{"compound": "Ir2Rh4Al3Cd3", "space_group": "Pmmm", "method": "r²SCAN", "volume [Å³/atom]": 15}